Computed values

reaction AsHF$_2$(g) + e⁻ → AsF$_2$⁺(g) + H⁻(g) + e⁻ / PBE0-D3(BJ)//ωB97X-D3(BJ) (remark: not checked against measurements) / thermochemical threshold energy at 0 K: 11.31 eV
N-doped stepped Mo(321) (one dopant atom on the Mo site 4.0 Å below the surface), N relaxes off the site / rev-vdW-DF2 / height of N above the clean surface's top atoms: -2.85 Å / displacement of N from the lattice site: 1.49 Å / distance from N to the nearest Mo: 2.03 Å / Bader charge of N: -1.30 e / largest displacement of a host atom: 0.33 Å
α-PbO$_2$-type TiO$_2$ with 2 Al substituted for Ti and 1 O vacancy per 8 formula units, lowest arrangement found, stress-free / r2SCAN+rVV10 (remark: this method missed its lab check; a lower form of the rutile cell exists; a lower form of the α-PbO2-type cell exists; these methods wrongly put other TiO2 phases below rutile; the α-PbO2-type cell's phonons weren't tested) / energy relative to the rutile phase: 10.6 meV per formula unit
S-for-Al substitution at the coincidence-type interphase boundary between (110)-oriented RuAl and (0001)-oriented Ti, one solute atom per 1.26 nm², matched at 10:18 surface cells, rotated by 5.3°, Ti strained by -2.2% and -4.2% / r2SCAN meta-GGA (remark: not checked against measurements; an idealized interface, with no sites tried inside the Ti) / segregation energy from a substitutional site in bulk RuAl (negative if bound) (most stable site): -0.51 eV
amorphous InGaZnO4 (cooled at 270 K/ps), Ga atom (neighbours O at 1.85, 1.86 and 1.87 Å; H at 1.57 Å; nearest metal Zn at 2.63 Å; 1.57 Å from the defect) at interstitial H (charge -1; as H on metal; nearest metals Ga at 1.6 Å, Ga at 2.0 Å, In at 2.6 Å, Zn at 3.5 Å and Zn at 3.5 Å) / LAK ΔSCF on r2SCAN geometries (remark: not checked against measurements; a learned potential made the glass; usually not the lowest form at this charge; without the cell's charged background, about 0.2 eV higher per unit of positive charge) / core-level Ga 2p binding-energy shift (relative to its element's mean in the defect-free film): -0.26 eV
Ta$_3$N$_5$ in Cmcm, point defect Ga$_\text{Ta}$, on the 8f site with 6 N neighbours at a mean 2.09 Å / r2SCAN meta-GGA / unpaired electrons (charge +1): 1 / unpaired electrons (charge -2): 0.0
adsorbed cyclic CH$_2$CH$_2$CH$_2$CH$_2$CH on the IrAl(110) surface exposing both Al and Ir / rev-vdW-DF2 (remark: this method missed its lab check) / formation energy (against CH4(g) and H2(g)): 3.57 eV
the gas-phase ion-pair formation e⁻ + NbF2Cl → NbF2⁺ + Cl⁻ + e⁻ / r2SCAN-D4//ωB97X-D3(BJ) (remark: not checked against measurements) / thermochemical threshold energy at 0 K: 9.15 eV
Si, point defect Sc$_\text{Si}$, charge 0, spin 1/2, about Cs symmetry, nucleus: Si with 4 Si at 2.35 to 2.36 Å, 7.19 Å from the atom with the most spin / HSE06 hybrid DFT (remark: sensitive to the k-mesh) / net spin on the atom (in its Voronoi cell): 0.009 electrons / net p spin on the atom (in its PAW sphere): 0.003 electrons
reaction cyclo[C(CH3)(SiI)CHCHCHCH]* → (MeCp)* + SiI* on Si-terminated ZrSi2(021) (axes c < a < b) / optB88-vdW//rev-vdW-DF2 (remark: the same calculation in rev-vdW-DF2 missed its lab check) / activation barrier from the adsorbed reactant: 0.18 eV
the aqueous cleavage of the Si-O bond of Si-OH at a corner of the cage Si4O6, whose other corners bear H (a cluster model of SiO2) by HF with H3O⁺, 3 further explicit waters, etchant at 1 mol/L, its parts already together, associative path / r2SCAN-D4/SMD//B3LYP-D4 (remark: this method missed its lab check; the change with temperature is unreliable) / log10 of the Eyring rate per bond in s⁻¹ (80 °C, 1 mol/L of preassociated etchant): 4.4
an isolated pair of neutral Ca and Os atoms, lowest electronic state found, classical scattering by the repulsive part of the potential, by centre-of-mass energy / scalar-relativistic CCSD(T) (remark: not checked against measurements; less sure, as one determinant describes the pair poorly) / momentum-transfer cross section (at 100 eV): 4.11 Å² / momentum-transfer cross section (at 300 eV): 2.64 Å²